Computed values

SnCdSeTe [R3m, rhombohedral] was studied in r2SCAN+rVV10, where its calculated bandgap energy equals 0.00 eV.
Within MACE-MPA-0 (machine-learned potential), BaCaAsH [P63mc] (remark: without LO-TO splitting) is found to have a highest-frequency Γ mode without LO–TO splitting of 891 cm⁻¹.
Within r2SCAN+D3(BJ), scandium oxyfluoride [Pmmn, orthorhombic] is found to have a calculated bandgap energy of 5.10 eV.
MgIn2Se2S2 [C2] was studied in LDA, where its average electron effective mass equals 0.14 m₀.
K2LiScBr6 [P4/mcc] was studied in PBEsol, where its average electron effective mass equals 2.30 m₀.
Within PBEsol, MgZnLa2Ge2 [Immm] is found to have an E_form of -0.62 eV/atom.
Within LDA, TaWS₅ [C2/c, monoclinic] (at 3 GPa) is found to have a density of electronic states g(E) within roughly 0.4 eV on either side of the Fermi level of 0.537 states/eV per atom.
Within PBEsol+SOC, NdSb₂O₄Cl [P4/mmm, tetragonal] is found to have a density of electronic states g(E) within roughly 0.2 eV on either side of the Fermi level of 0.688 states/eV per atom, a largest on-site spin moment of 2.745 μB and a maximum absolute local orbital moment of 1.861 μB.
CsH₃Cd₂S₂O₁₀ [C2/m, monoclinic] was studied in SevenNet-0 (machine-learned potential) (remark: doubtful: it relaxed to a cell whose proportions differ from the given one's by over 8%), where its bulk modulus equals 16 GPa.
Within BEEF-vdW, Hf₂TaTe₆ [C2/m, monoclinic] is found to have a mean atomic volume of 31.6 Å3/atom.
Sc₂W₂BC₂ [P1, triclinic] was studied in vdW-DF-cx, where its density of electronic states g(E) within roughly 0.4 eV on either side of the Fermi level equals 0.433 states/eV per atom.
Within SCAN+rVV10, Pb₄CdS₃Se₂ [R3m, rhombohedral] (-0.75% biaxial strain in the (11-20) plane) is found to have a calculated lowest direct bandgap of 0.711 eV.